{"compound": "gaseous CdCl2", "system": "name: cadmium dichloride", "method": "ωB97X-D3(BJ)", "centre-to-ligand Cd–Cl distance [Å]": 2.262, "chlorine–cadmium–chlorine angle [degrees]": 180}